First-principles data

At the RPBE level, Nb substituting for Ir in IrO2 in Pa-3 (1 in 8) shows a density of states within about 0.4 eV of the Fermi level of 0.485 states/eV per atom.
According to PBE, a chlorine-for-oxygen substitution in a sheet of YOI (yttrium oxyiodide) (1/8 substitution) (remark: doubtful) has a work function of 2.74 eV.
According to LDA, Al₆MoTi in No. 12 (remark: doubtful: it includes the strain energy of another functional's geometry) has a formation energy of -0.38 eV/atom.
According to PBE, Ni₂CoSi₆ in No. 164 has a lattice constant a of 3.804 Å, a lattice constant c of 9.408 Å, a density of 4.857 g/cm³, a mean distance to the nearest neighbour of 2.314 Å and a shortest distance between two atoms of 2.288 Å.